| crystal | space group | case | functional | remark | (6+/5+) thermodynamic transition level above the valence band edge [eV] |
|---|---|---|---|---|---|
| ceria (CeO₂) | Fm3̄m | Cr at an interstitial site | G0W0 from r2SCAN + r2SCAN relaxation energies | a lower state may be missing; less sure for a partly filled d or f shell; r2SCAN misplaces the host's 4f levels; an unsure finite-size correction; a charge may not be stable; the host's gap may be too narrow; not converged with the cell's size; not checked against measurements | 0.16 |